Simulation summary

clean (110) surface of molybdenum, C atom (bonded to H, C and S, and to 2 Mo of the surface) of intact adsorbed thiophene, adsorption density 0.89 nm⁻²
functional: r²SCAN on r²SCAN+rVV10 geometries
remark: at best metastable, as a reacted form is lower
atoms-in-molecules (AIM) charge on C in the ground state: -0.49 e
QTAIM charge of C in the presence of the core hole, including the hole's charge: -1.17 e
gain in QTAIM electron population of the adsorbate due to the core hole (exaggerates the charge transfer): 0.81

oxygen vacancy (V_O) close to the interface between amorphous HfO₂ and amorphous Al₂O₃, 0.9 Å into the amorphous Al2O3 from interface 1, total charge 0, reaction: the O vacancy + H2 → 2 H on its cations
functional: r²SCAN+rVV10
remark: one path at one site in one model; the products have a lower arrangement; not checked against measurements
formation energy of the final state from the neutral site and gas-phase H₂: -0.48 eV

the gas-phase dissociative ionization e⁻ + GaH(NH2)2 → Ga(NH2)2⁺ + H + 2 e⁻
functional: CCSD(T)//ωB97X-D3(BJ)
remark: not checked against measurements
thermochemical threshold at 0 K: 10.23 eV

the transition state for diffusion of O into the Al/Sc-terminated Al3Sc(111) surface, the most weakly bound atom of an adsorbed layer of 4.6 O atoms/nm² (4 per cell), with the others left on the surface, between its most stable site on the surface and that up to 2.15 Å deep
functional: rev-vdW-DF2
maximum displacement d_max of any host atom in response to all O in the supercell: 0.41 Å
E_strain of the host lattice (whole cell, due to all O atoms): 0.82 eV

clean TiN(100) surface, C atom (in C6H18N3Sn; bonded to 3 H and N; one of 6 alike) of reacted Sn(NMe2)4 (split into C6H18N3Sn (on Ti) and C2H6N (on Ti)), adsorption density 0.86 nm⁻²
functional: r²SCAN ΔSCF on r²SCAN+rVV10 geometries
remark: its lab check passed, but had no case like this; other products may be lower; the hole is probably overscreened in this small cell
carbon 1s electron binding energy below the Fermi level after calibration against a single experimental peak: 286.21 eV

an intermediate of the gas-phase ligand exchange Ir(acac)(CO)2 + SiH3N(CH3)2 → Ir(N(CH3)2)(CO)2 + SiH3OC(CH3)(CHC(CH3)(O)), singlet, with both the old and the new bonds; acac: acetylacetonate
functional: r²SCAN-D4//ωB97X-D3(BJ)
remark: not checked against measurements
enthalpy minus the summed enthalpies of the isolated reactants, all at 298 K: 10.0 kJ mol⁻¹

Si₀.₅Ge₀.₅(100)-2×1 with one H saturating the dangling bond of each dimer atom, etch step H(g) → H (on the site's neighbour Si), with none of the surface's bonds parted (the first reaction of H• near the Si-Si back bond of (*Si)2SiH2; once the site has reacted with 1 H2), at a site with one Si that starts bonded to Si at 2.35, Si at 2.36, Si at 2.39 and Ge at 2.41 Å, 1.22 nm² cell
functional: HSE06-D3(BJ)//r²SCAN+rVV10
remark: its k-points omit Γ, so the gap may be too wide; one random arrangement of the alloy
calculated electronic gap of the starting thin slab model, counting surface states: 2.15 eV
vacuum-aligned HOMO level of the starting slab: -5.28 eV
slab LUMO energy vs. vacuum before the reaction step: -3.13 eV
calculated E_g of the thin slab with adsorbed products, surface states included: 0.81 eV

aluminum (110) surface, bare before adsorption, with 17.8 × 10¹⁴ F atoms/cm² adsorbed, 0.90 nm² slab cell
functional: r²SCAN+rVV10
remark: a rebuilt layer, which a real surface needn't reach
average Bader charge, before surface modification, on surface Al atoms that receive 2 added F: -0.07 e
mean interatomic distance, prior to modification, along the Al–Al back bonds that stay intact, for surface Al binding 2 added F: 2.794 Å
mean Al–Al back-bond length after modification, intact back bonds of surface Al bonded to 2 added F: 2.826 Å

one N atom replacing one O atom in amorphous In-Ga oxide (In:Ga atomic ratio 1:1)
functional: r2SCAN meta-GGA
remark: a learned potential made the glass; not checked against measurements, and a related check on crystals missed; a single hole may be bound too weakly
standard deviation over sites of the effective correlation energy U: 0.56 eV

a-InGaZnO₄ with OH coverage of 6.9 nm⁻², C atom (bonded to 3 H and C) of intact adsorbed acetic acid, adsorption density 0.86 nm⁻²
functional: HSE06 ΔSCF on r²SCAN+rVV10 geometries
remark: not checked against measurements; one small patch, and a learned potential made the glass; the surface is metastable, as it has a lower form
C 1s core-level shift (CLS) from the line of C with bonds to 3 H and to C in gas-phase AcOH: -0.94 eV

gas-phase DEA reaction WOI₂ + e⁻ → WI₂⁻ + O
functional: CCSD(T)//ωB97X-D3(BJ)
remark: not checked against measurements; a large triples correction
thermochemical threshold at 0 K: 5.31 eV

the aqueous cleavage of the Si-C bond of Si(CH3)3-CH3 (a cluster model of a low-k organosilicate) by HF, 3 further explicit waters, etchant at 1 mol/L, direct path with no adduct
functional: DLPNO-CCSD(T)/CBS//B3LYP-D4 plus ωB97M-V/SMD solvation
remark: this method missed its lab check
Gibbs energy change ΔG for forming the prereaction complex from the separated reactants at 25 °C: 29.6 kJ mol⁻¹
free energy ΔG at 25 °C of the first activated complex, for transfer of H, taking the separated reactants as zero: 173.4 kJ mol⁻¹
Gibbs energy change on forming the intermediate (bond not yet broken) from the isolated reactants at 25 °C: 157.8 kJ mol⁻¹
Gibbs energy of the second transition state relative to the separated reactants (Si-F forms and Si-C breaks, 25 °C): 164.8 kJ/mol
free energy of the product complex with respect to the isolated reactants at 25 °C: -92.8 kJ mol⁻¹